Calculated properties

| crystal | space group | system | theory | remark | isotropic hyperfine parameter a for ²⁷Al [MHz] | ²⁷Al anisotropic hyperfine constant b (A∥ = a + 2b) [MHz] |
|---|---|---|---|---|---|---|
| wurtzite AlN | P63mc | Sb on N's site, charge +1, spin 1/2, about C3v symmetry, nucleus: Al with 4 N at 1.88 to 1.90 Å, 3.56 Å from the atom with the most spin, mean of 6 alike | DD-PBE0 on HSE06 geometries | the isotropic part lacks core polarization | -2.33 | 0.27 |
| alpha-Al2O3 | R-3c | Cu–C defect pair (Cu(i)–C(O)), charge 0, spin 1/2, about C1 symmetry, nucleus: Al with 5 O at 1.87 to 2.04 Å and 1 C at 1.97 Å, 3.55 Å from the atom with the most spin | DD-PBE0 on HSE06 geometries | the isotropic part lacks core polarization | 42.0 | 3.89 |